Simulation summary

With r2SCAN, we obtain for the (20-3) surface of Zr8CO3 (C2/m) a surface energy of 1.63 J/m^2. With r2SCAN, we obtain for the Ca2Hf3O8 (100) surface (C2/m, No. 12) a VBM depth below vacuum of 4.48 eV.